GGA-PBE gives InMnO3 (P6_3/mmc) a mean atomic volume of 12 A^3/atom.

WC predicts that MgZn3O4 (P3m1) (+0.8% uniaxial strain along [1-100]) has an effective mass of electrons of 0.21 m₀.

SevenNet-0 (machine-learned potential) gives TiNbRu2 (Fm-3m) (at 15 GPa) (remark: without LO-TO splitting) a highest-frequency Γ mode without LO–TO splitting of 204 cm^-1.

PBE+D3(BJ) gives ZrVS4 (P-3m1) (+1% biaxial strain in the (0001) plane) (remark: doubtful) an electronic density of states near the Fermi level (within about 0.2 eV) of 0.314 states/eV per atom and a spin polarization P close to the Fermi level of 83.65 %.

GGA-PBE gives Pb2NbZrO6 (Fm-3m) (+1.5% uniaxial strain along [110]) a ρ of 8.122 g/cm³, an average distance from each atom to its closest neighbor of 2.199 Å, a minimum first-shell distance around Nb of 2.020 Å, a longest Nb–neighbour distance in the first coordination sphere of 2.031 Å and a mean transverse strain ε_trans of -0.578 %.

PBE+D3(BJ) predicts that SbVSe4 (P6_3/mmc) (-3.6% biaxial strain in the (0001) plane, other dimensions held) has a magnetic moment of 0.1 μ_B/atom.

GGA-PBE gives YCd4PO4 (P4/mmm) (+1.6% biaxial strain in the (001) plane) a total energy per atom referenced to zero strain of 5.172 meV atom⁻¹ and an average in-plane stress (tensile positive) of 2.962 GPa.

DFT-LDA predicts that CaZn3O4 (Amm2) (-2% biaxial strain in the (010) plane) has an effective mass of electrons of 0.25 m₀.

GGA-PBE gives GaP (R-3m) a longitudinal sound speed in the polycrystalline material of 5.846 km/s, a transverse elastic wave velocity in the polycrystal of 3.544 km/s and a Debye temperature from elastic wave velocities of 422.7 K. Experiment gives GaP (F-43m) a longitudinal speed of sound of 6.33 km/s and a transverse speed of sound of 3.75 km/s. Experiment gives GaP (zincblende, F-43m) a Debye temperature of 456 K.

PBE+D3(BJ) gives InGaSe2 (R3m) (-0.8% biaxial strain in the (0001) plane) a unit-cell parameter a of 3.865 Å, a lattice constant c of 24.50 Å, a ρ of 5.382 g/cm³, an average distance from each atom to its closest neighbor of 2.565 Å, a minimum first-shell distance around In of 2.621 Å and a longest In–neighbour distance in the first coordination sphere of 2.626 Å.

MACE-MPA-0 (machine-learned potential) predicts that MgCoTe2 (P-4m2) (remark: not the ground state) has a modulus of rigidity (Hill average) of 14.54 GPa, a Hill-averaged Young's modulus of 38.62 GPa, a stiffness matrix element C11 of 63.44 GPa, a stiffness matrix element C12 of 19.81 GPa, a stiffness matrix element C13 of 30.44 GPa and a stiffness matrix element C33 of 49.50 GPa.

DFT-LDA gives WS3 (P6/mmm) an electronic density of states near the Fermi level (within about 0.4 eV) of 0.538 states/eV per atom.

MACE-MPA-0 (machine-learned potential) gives CoNi (Fd-3m) a formation energy of 0.0 eV atom⁻¹.

GGA-PBE gives HfTaZr2Si4 (Pmmm) a calculated electronic band gap of 0.0 eV.

GGA-PBE predicts that Co2SiO4 (Fd-3m) (spins alternating (001) planes) has a maximum local spin moment of 2.536 μB and a total energy with respect to the ferromagnetically initialised solution of 153.6 meV per Co atom. Measurements on Co2SiO4 (Pnma) find an ordered moment of 3.87 μB (single crystal, for Co, 2.5 K, Co1 (4a) site, neutron diffraction).

PBEsol+U gives GeHf3O8 (P2/m) a mean atomic volume of 12 A^3/atom.

SCAN predicts that Hf3TiAlSi3 (Pm) has an electronic density of states near the Fermi level (within about 0.2 eV) of 0.402 states/eV per atom.

SevenNet-0 (machine-learned potential) gives MoGe2 (Pnma) (+1% uniaxial strain along [001]) a total energy per atom referenced to zero strain of 0.759 meV atom⁻¹ and a σ_uniaxial (tensile > 0) of 1.494 GPa.

SevenNet-l3i5 (machine-learned potential) gives Ca2AlTaO6 (I4/m) (-3% uniaxial strain along [100], other dimensions held) a total energy per atom referenced to zero strain of 9.180 meV atom⁻¹ and a σ_uniaxial (tensile > 0) of -8.673 GPa.

EAM (force field) predicts that AlCu (P-6m2) (+2% uniaxial strain along [1-100], other dimensions held) has a total energy per atom referenced to zero strain of 3.412 meV atom⁻¹ and a σ_uniaxial (tensile > 0) of 4.024 GPa.

PET-OMat-S (machine-learned potential) predicts that HfNb3CN3 (Amm2) has a modulus of rigidity (Hill average) of 130.3 GPa and a Hill-averaged Young's modulus of 334.9 GPa.

r2SCAN meta-GGA predicts that Ba2SbVO6 (I4/mmm) has a magnetic moment of 0.0 μ_B/atom.

DFT-LDA gives Ni (Fm-3m) an electronic density of states near the Fermi level (within about 0.2 eV) of 1.669 states/eV per atom, a mean carrier speed at the Fermi energy of 2.840 10⁵ m/s, a spin polarization P close to the Fermi level of -78.96 % and a maximum local spin moment of 0.644 μB. Experiment gives Ni (Fm-3m) an ordered moment of 0.6 μB (fcc, for Ni, 0 K, neutron diffraction).

GGA-PBEsol gives Co3NiSi8 (Pm-3m) (+2.4% uniaxial strain along [001]) an electronic density of states near the Fermi level (within about 0.4 eV) of 0.306 states/eV per atom.

HSE06@PBE gives Ca3Zn2CdS3Se3 (P31m) a calculated direct gap E_g,dir of 2.421 eV.

DFT-LDA gives ZrSiGe2 (Amm2) a calculated electronic band gap of 0.0 eV.

GGA-PBE gives corundum-type In2O3 (R-3c) a relative energy vs. the Pbca polymorph of -11.63 meV atom⁻¹.

DFT-LDA predicts that CeO2 (P42/mnm) has a static dielectric constant ε_0 of 24. In the lab, CeO2 (phase not stated) shows a static permittivity of 20.3 (ceramic, 30 K, at 5.5 GHz).

SevenNet-0 (machine-learned potential) predicts that thiospinel CuCo2S4 has a formation energy of -0.4 eV atom⁻¹.

GGA-PBEsol gives TaWCN (R3m) a ρ of 15.20 g/cm³, an average distance from each atom to its closest neighbor of 2.136 Å, a unit-cell parameter a of 3.118 Å, a lattice constant c of 15.21 Å and an avg. NN distance at the W site (6 neighbors) of 2.220 Å.

PBE+U predicts that Rb4Mn3CuF12 (Amm2) has a formation energy of -2.9 eV atom⁻¹.

GGA-PBEsol gives SiO2 (Ima2) (+2.25% biaxial strain in the (100) plane, other dimensions held) an average distance from each atom to its closest neighbor of 1.616 Å, a minimum first-shell distance around O of 1.611 Å and a longest O–neighbour distance in the first coordination sphere of 1.624 Å.